At the r2SCAN, against HSE06's band edges level, a P-for-S substitution (P(S)) in Li3Cu3Zn2Al6SeS13 (space group P1) shows a distance of the deepest charge transition level from the closer band edge of 1.36 eV and an EA − EV of the dopant of 1.36 eV.
According to r2SCAN+rVV10, against HSE06's band edges, an Au-for-Hg substitution (Au(Hg)) in wurtzite-stannite Ag2HgSnS4 has a distance of the deepest charge transition level from the closer band edge of 0.50 eV, an acceptor energy level EA measured from the top of the valence band of 0.53 eV, a classical capture barrier of 0.18 eV and a photon energy at the acceptor emission maximum of 0.35 eV.
According to a hydrogen-like model (on r2SCAN+rVV10's band mass), H at an interstitial site (H(i)) in AgIn3As2S2 (space group P-4m2) (remark: a hydrogen-like estimate) has a distance of the deepest charge transition level from the closer band edge of 0.01 eV and a donor ionisation energy (EC − ED) of 0.01 eV.
According to r2SCAN+rVV10, against HSE06's band edges, H at an interstitial site (H(i)) in Bi4GeS7 (space group P-3m1) has a distance of the deepest charge transition level from the closer band edge of 0.02 eV, a donor ionisation energy (EC − ED) of 0.02 eV, an acceptor energy level EA measured from the top of the valence band of 1.25 eV and a H⁺ interstitial formation energy at the valence band edge of 0.11 eV.
According to r2SCAN+rVV10, against HSE06's band edges, a P-for-S substitution (P(S)) in Zn2BeS3 (space group Cc) has a distance of the deepest charge transition level from the closer band edge of 1.11 eV, an acceptor energy level EA measured from the top of the valence band of 1.11 eV, a classical capture barrier of 5.49 eV and a photon energy at the acceptor emission maximum of 2.85 eV.
At the r2SCAN+rVV10, against HSE06's band edges level, Zn on Ga's site in GaS2 (space group P-1) shows a distance of the deepest charge transition level from the closer band edge of 1.01 eV and an EA − EV of the dopant of 1.01 eV.
At the r2SCAN+rVV10, against HSE06's band edges level, H at an interstitial site (H(i)) in Zn4GeTe5 (space group P3m1) shows a distance of the deepest charge transition level from the closer band edge of 0.62 eV, a donor ionisation energy (EC − ED) of 0.99 eV, an acceptor energy level EA measured from the top of the valence band of 0.62 eV and a H⁺ interstitial formation energy at the valence band edge of 1.15 eV.
According to r2SCAN, against HSE06's band edges, a N-for-O substitution (N(O)) in Cu2InGaO4 (space group P-3m1) has a distance of the deepest charge transition level from the closer band edge of 0.56 eV, an acceptor energy level EA measured from the top of the valence band of 0.56 eV, a classical capture barrier of 1.63 eV and a photon energy at the acceptor emission maximum of 1.12 eV.
According to r2SCAN+rVV10, against HSE06's band edges, H at an interstitial site (H(i)) in Al2SbAs (space group C2) has a distance of the deepest charge transition level from the closer band edge of 0.61 eV, a donor ionisation energy (EC − ED) of 1.17 eV, an acceptor energy level EA measured from the top of the valence band of 0.61 eV and a H⁺ interstitial formation energy at the valence band edge of 1.20 eV.
At the r2SCAN+rVV10, against HSE06's band edges level, a Se-for-Br substitution (Se(Br)) in CuAlBr4 (space group P-42c) shows a distance of the deepest charge transition level from the closer band edge of 1.88 eV, an acceptor energy level EA measured from the top of the valence band of 1.88 eV and a classical capture barrier of 3.33 eV.
According to r2SCAN+rVV10, against HSE06's band edges, Ge on As's site in As4S5 (space group P21/m) has a distance of the deepest charge transition level from the closer band edge of 1.20 eV, a donor ionisation energy (EC − ED) of 1.99 eV, an acceptor energy level EA measured from the top of the valence band of 1.20 eV, a classical capture barrier of 0.30 eV and a photon energy at the acceptor emission maximum of 0.79 eV.
At the r2SCAN+rVV10, against HSE06's band edges level, H at an interstitial site (H(i)) in Sb2TeSe2 (space group R3m) shows a distance of the deepest charge transition level from the closer band edge of 0.31 eV, a donor ionisation energy (EC − ED) of 0.33 eV, an acceptor energy level EA measured from the top of the valence band of 0.31 eV and a H⁺ interstitial formation energy at the valence band edge of 1.04 eV.
At the r2SCAN, against HSE06's band edges level, a N-for-O substitution (N(O)) in KTl3(SeO3)2 (space group C2/m) shows a distance of the deepest charge transition level from the closer band edge of 1.40 eV, an acceptor energy level EA measured from the top of the valence band of 1.40 eV, a classical capture barrier of 0.76 eV and a photon energy at the acceptor emission maximum of 1.51 eV.
According to r2SCAN+rVV10, against HSE06's band edges, a Sb-for-Te substitution (Sb(Te)) in TeSe3O (space group P1) has a distance of the deepest charge transition level from the closer band edge of 0.11 eV and an acceptor energy level EA measured from the top of the valence band of 0.11 eV.
At the a hydrogen-like model (on r2SCAN+rVV10's band mass) level, a N-for-C substitution (N(C)) in Ba3SrC6 (space group Pm) (remark: a hydrogen-like estimate) shows a distance of the deepest charge transition level from the closer band edge of 0.08 eV and a dopant donor ionisation energy from the conduction-band edge of 0.08 eV.
At the r2SCAN, against HSE06's band edges level, a Rb-for-Sr substitution (Rb(Sr)) in BaSr3Te2Se2 (space group R3m) shows a distance of the deepest charge transition level from the closer band edge of 0.33 eV, an acceptor energy level EA measured from the top of the valence band of 0.33 eV, a classical capture barrier of 2.62 eV and a photon energy at the acceptor emission maximum of 1.82 eV.
At the r2SCAN+rVV10, against HSE06's band edges level, a S-for-Cl substitution (S(Cl)) in Si2AsPCl2 (space group P3) shows a distance of the deepest charge transition level from the closer band edge of 1.60 eV, a photon energy at the acceptor emission maximum of 1.22 eV and a classical capture barrier of 0.99 eV.
At the a hydrogen-like model (on r2SCAN's band mass) level, interstitial H in HoZnPO (space group P63mc) (remark: a hydrogen-like estimate; 4f levels left out) shows a distance of the deepest charge transition level from the closer band edge of 0.03 eV and an acceptor energy level EA measured from the top of the valence band of 0.03 eV.
According to r2SCAN, against HSE06's band edges, Li on Zn's site in MgZn7O8 (space group Cm) has a distance of the deepest charge transition level from the closer band edge of 0.52 eV and an acceptor energy level EA measured from the top of the valence band of 0.52 eV.
At the r2SCAN+rVV10, against HSE06's band edges level, a Ge-for-As substitution (Ge(As)) in BiAs3O6 (space group R-3m) (remark: relaxed again to a c axis 8% shorter than its try's) shows a distance of the deepest charge transition level from the closer band edge of 2.00 eV, a donor ionisation energy (EC − ED) of 2.74 eV and an acceptor energy level EA measured from the top of the valence band of 2.00 eV.
According to a hydrogen-like model (on r2SCAN+rVV10's band mass), a N-for-C substitution (N(C)) in BaSrC3 (space group P2_1/m) (remark: a hydrogen-like estimate) has a distance of the deepest charge transition level from the closer band edge of 0.03 eV and a dopant donor ionisation energy from the conduction-band edge of 0.03 eV.
According to r2SCAN, against HSE06's band edges, a Pd-for-Ag substitution (Pd(Ag)) in AgPS (space group Pnma) has a distance of the deepest charge transition level from the closer band edge of 0.35 eV, an acceptor energy level EA measured from the top of the valence band of 0.35 eV, a classical capture barrier of 0.22 eV and a photon energy at the acceptor emission maximum of 0.38 eV.
At the r2SCAN, against HSE06's band edges level, As on Se's site in Be4Se3S (space group Pmn21) shows a distance of the deepest charge transition level from the closer band edge of 1.15 eV, an acceptor energy level EA measured from the top of the valence band of 1.15 eV, a classical capture barrier of 3.93 eV and a photon energy at the acceptor emission maximum of 2.61 eV.
At the r2SCAN, against HSE06's band edges level, a Sr-for-Y substitution (Sr(Y)) in LuYO2(O2) (space group Cm) shows a distance of the deepest charge transition level from the closer band edge of 1.24 eV and an EA − EV of the dopant of 1.24 eV.
According to a hydrogen-like model (on r2SCAN+rVV10's band mass), H at an interstitial site (H(i)) in AgCd2GaSe2S2 (space group Cm) (remark: a hydrogen-like estimate) has a distance of the deepest charge transition level from the closer band edge of 0.02 eV and a donor ionisation energy (EC − ED) of 0.02 eV.
At the r2SCAN, against HSE06's band edges level, a Ga-for-Ge substitution (Ga(Ge)) in SnGeO4 (space group Cmmm) shows a distance of the deepest charge transition level from the closer band edge of 0.89 eV and an EA − EV of the dopant of 0.89 eV.
At the a hydrogen-like model (on r2SCAN+rVV10's band mass) level, a Na-for-Cd substitution (Na(Cd)) in Cd2ZnTe2Se (space group Cmc2_1) (remark: a hydrogen-like estimate) shows a distance of the deepest charge transition level from the closer band edge of 0.06 eV and an acceptor energy level EA measured from the top of the valence band of 0.06 eV.
According to r2SCAN, against HSE06's band edges, H at an interstitial site (H(i)) in SrO3 (space group Aea2) has a distance of the deepest charge transition level from the closer band edge of 0.87 eV, an acceptor energy level EA measured from the top of the valence band of 0.87 eV and a H⁺ interstitial formation energy at the valence band edge of -0.09 eV.
At the r2SCAN+rVV10, against HSE06's band edges level, a P-for-Te substitution (P(Te)) in MgCd2ZnTe4 (space group I-4) shows a distance of the deepest charge transition level from the closer band edge of 0.10 eV, a donor ionisation energy (EC − ED) of 2.04 eV and an EA − EV for P of 0.10 eV.
According to r2SCAN, against HSE06's band edges, Cs on Ba's site in BaO3 (space group Aea2) has a distance of the deepest charge transition level from the closer band edge of 1.48 eV and an EA − EV of the dopant of 1.48 eV.
At the a hydrogen-like model (on r2SCAN's band mass) level, an Al-for-Si substitution (Al(Si)) in Cu2CdSiTeSe3 (space group Cm) (remark: a hydrogen-like estimate) shows a distance of the deepest charge transition level from the closer band edge of 0.06 eV and an EA − EV of the dopant of 0.06 eV.
According to r2SCAN+rVV10, against HSE06's band edges, H at an interstitial site (H(i)) in Cs3CaSn2Br9 (space group P-3c1) has a distance of the deepest charge transition level from the closer band edge of 0.78 eV, a donor ionisation energy (EC − ED) of 1.98 eV and an acceptor energy level EA measured from the top of the valence band of 0.78 eV.